Q: What does PBEsol on r²SCAN+rVV10 geometries give for a polar o-phase (Pca21) HfO2 (001) film with 6 layers of metal ions and vacuum on both sides (polar axis c, 1×2 cell, with 2 × (OH⁻ added on the positive face and H⁺ added on the negative face), doped with 2 Dy for Hf and 1 O vacancy per 52 Å² cell, dopants in the outermost cation layer at the polarization's positive face) (remark: the same calculation in r2SCAN+rVV10 missed its lab check; includes a lasting rearrangement of the host; the doped film is only metastable with the dopants in the middle)?
A: The segregation energy from the film's middle (negative if favorable) is -0.095 eV per Dy.